Computed values

According to LC-ωPBE-D3(BJ)/SMD//B3LYP-D4, the aqueous oxidation of the Ge-Ge bond of GeH-Ge at a corner of a ten-atom cage cut from germanium and capped with H, as on a (111) face (a cluster model of germanium) by HO2⁻ (3 further explicit waters, etchant at 1 mol/L, multistep oxidation) (remark: this method missed its lab check) has a complexation free energy at 25 °C (reactant complex minus separated reactants) of 14.8 kJ mol⁻¹, an intermediate Gibbs free energy w.r.t. reactants at infinite separation (unbroken bond, 25 °C) of 124.3 kJ mol⁻¹, a Gibbs energy at 25 °C of the second activated complex (formation of Ge–O, scission of Ge–Ge and O–O, transfer of hydrogen) taking the separated reactants as zero of 148.4 kJ mol⁻¹ and a relative Gibbs energy of the post-reaction complex (25 °C, separated reactants as zero) of -291.4 kJ mol⁻¹.